First-principles data

| compound | symmetry | case | method | average nearest-neighbor distance ⟨dNN⟩ [Å] | vertical distance between the film's topmost and bottommost nuclei [Å] | shortest interatomic contact [Å] |
|---|---|---|---|---|---|---|
| La2CuSi | P4/mmm, No. 123 | (110)-oriented surface, film 10.3 angstroms in thickness | PBE | 3.013 | 8.178 | 2.948 |